Computed values

monoclinic ZrO2 [P21/c], Cd on Zr's site, charge -1, spin 1/2, about C1 symmetry, nucleus: Zr with 7 O at 1.99 to 2.32 Å, 4.71 Å from the atom with the most spin by PBEsol on HSE06 geometries (remark: this charge is never the stable one) -> e²qQ/h (⁹¹Zr) -18.4 MHz, atomic spin population (Voronoi partitioning) 0.003 electrons
HfZrO4 [Pc], Al on Hf's site next to F on O's site, polar orthorhombic phase, Hf and Zr in alternate (001) planes, charge -1, spin 1/2, on the O site with 2 Hf and 1 Zr at a mean 2.11 Å, about C1 symmetry, nucleus: Zr with 7 O at 2.07 to 2.26 Å, 3.52 Å from the atom with the most spin by PBEsol on HSE06 geometries (remark: not checked against measurements) -> e²qQ/h (⁹¹Zr) -29.9 MHz